Calculated properties

According to PET-OMat-S (machine-learned potential), Bi₂La₂Cs₂Se in I4/mmm, No. 139 has an atomic volume of 46.9 A^3/atom. According to PET-MAD-S 1.6 (machine-learned potential), Ta4In in I4/m has an atomic volume of 18.6 A^3/atom. At the PET-MAD-S 1.6 (machine-learned potential) level, Cd₂Au₄Ca in I4/mmm, No. 139 shows an atomic volume of 20.3 A^3/atom. According to r²SCAN, CdSnPbSe₃ in C2, No. 5 has an atomic volume of 26.7 A^3/atom. According to MACE-MPA-0 (machine-learned potential), Lu5ScZn5Si in Cmm2 has an atomic volume of 20.5 A^3/atom. According to PET-MAD-S 1.6 (machine-learned potential), Cu2SeTe in I-42d has an atomic volume of 22.4 A^3/atom. At the SevenNet-l3i5 (machine-learned potential) level, Cu2AlGaO4 in P2/m shows an atomic volume of 10.8 A^3/atom. At the GGA-PBEsol level, Bi₃Nb₁₂Sb in Fm3̄, No. 202 shows an atomic volume of 18.5 A^3/atom.